{"compound": "interstitially dissolved O at the 53° asymmetric (12 -10 -2 3)/(-4 -6 10 13) grain boundary of hcp Ru", "system": "site ranked 30 of 161 by stability with a machine-learned interatomic potential (1 = most stable), 0.77 solute atoms/nm²", "method": "PBEsol + Landauer transport", "remark": "the same calculation in r2SCAN missed its lab check on pure metals' clean boundaries", "impurity-induced excess boundary resistance (resistance × area) [fΩ m²]": 0.028, "Sharvin-corrected specific resistance [fΩ m²]": 0.816, "mean electron reflection probability, (12 -10 -2 3)-grain side [%]": 52.7, "mean electron reflection probability, (-4 -6 10 13)-grain side [%]": 59.8, "specific Landauer conductance (per unit area) [×10¹⁵ S/m²]": 0.6899}